formula; space group; theory; result
triclinic RbLi₂InBr₄Cl₂; P-1, no. 2; PBEsol; "Hill-averaged shear modulus G_H 7.00 GPa; E_VRH 18.01 GPa; highest Γ-point phonon frequency of the simulation cell 296.7 cm⁻¹; energy relative to the composition-weighted average of RbLi₂InCl₆ and RbLi₂InBr₆ in their R-3 forms 0.041 meV per atom; Hill-averaged Poisson ratio 0.286; v_L (polycrystal) 2.654 km/s"
tetragonal AuAgCu; I4mm, no. 107; EAM (force field); "Hill-averaged shear modulus G_H 38.21 GPa; E_VRH 104.6 GPa; C11 196.1 GPa; C12 88.27 GPa; C13 118.6 GPa; C33 150.1 GPa"
trigonal ordered KSe₀.₂₅S₀.₇₅; P3m1, no. 156; PET-OMAD-S (machine-learned potential); "Hill-averaged shear modulus G_H 9.64 GPa; E_VRH 24.30 GPa; highest Γ-point phonon frequency of the simulation cell 443.3 cm⁻¹; energy relative to the composition-weighted average of KS and KSe in their P63/mmc forms 5.629 meV per atom; Hill-averaged Poisson ratio 0.260; v_L (polycrystal) 3.601 km/s"
MgCuZn3O5; Imm2; SevenNet-l3i5 (machine-learned potential); "Hill-averaged shear modulus G_H 31.27 GPa; E_VRH 86.46 GPa; Hill-averaged Poisson ratio 0.382; v_L (polycrystal) 5.764 km/s; transverse acoustic velocity v_T in polycrystalline form 2.516 km/s; Debye temperature (elastic) 367.1 K"